Computed values

* decomposition of RhF₄* to RhF₃* + F* over Al/Rh-terminated RhAl(110) in the presence of preadsorbed atomic carbon (7.9 atoms/nm²), simulation cell of 1.01 nm² in the surface plane: optB88-vdW//rev-vdW-DF2 (remark: the same calculation in rev-vdW-DF2 missed its lab check on clean surfaces' barriers; the layer has a lower arrangement that the search missed; the surface itself rearranges; counts from the reactant's rearranged layer; may include a further rebuilding of the surface; the layer is metastable; no saddle was found on the path; further bonds break past the saddle) change in energy of the proposed path's highest point on going from the clean to the covered surface, both measured from the gas -2.75 eV
* the reaction O2* → 2 O* on Ir(211) precovered with 1.6 (EtCp) per nm², 1.82 nm² cell: optB88-vdW//rev-vdW-DF2 (remark: the same calculation in rev-vdW-DF2 missed its lab check on clean surfaces' barriers; no saddle was found on the path; the clean surface's cell may differ in width) change in energy of the proposed path's highest point on going from the clean to the covered surface, both measured from the gas -0.13 eV
* the reaction Mo((CH3)3CN)2(N(CH3)2)2* → Mo((CH3)3CN)(N(CH3)2)2* + (CH3)3CN* on Mo(321) precovered with 5.4 CH3 per nm², 1.67 nm² cell: r2SCAN+rVV10//rev-vdW-DF2 (remark: the same calculation in rev-vdW-DF2 missed its lab check on clean surfaces' barriers; the barrier may be far too high, as the path may not begin at the reactant's lowest pose; the layer rearranges into a higher form than its reference, and a lower one may exist; the search may have missed a lower arrangement of the layer; no saddle was found on the path; the clean surface's value is doubtful) change in energy of the proposed path's highest point on going from the clean to the covered surface, both measured from the gas 3.47 eV
* reaction Co(tmeda)Cl2* → Co(tmeda)Cl* + Cl* on Co/Si-terminated CoSi(100) precovered with 2.6 N(CH3)2 per nm², 1.56 nm² cell, tmeda: tetramethylethylenediamine: optB88-vdW//rev-vdW-DF2 (remark: the same calculation in rev-vdW-DF2 missed its lab check on clean surfaces' barriers; no saddle was found on the path) change in energy of the proposed path's highest point on going from the clean to the covered surface, both measured from the gas 1.38 eV
* RuF₅* dissociation to RuF₄* + F* on the Ru/Si termination of CsCl-type RuSi(110), Si-precovered at 14.4 nm⁻², simulation cell of 0.97 nm² in the surface plane: r2SCAN+rVV10//rev-vdW-DF2 (remark: the same calculation in rev-vdW-DF2 missed its lab check on clean surfaces' barriers; no saddle was found on the path; the clean surface's value is doubtful; further bonds break past the saddle) change in energy of the proposed path's highest point on going from the clean to the covered surface, both measured from the gas -1.60 eV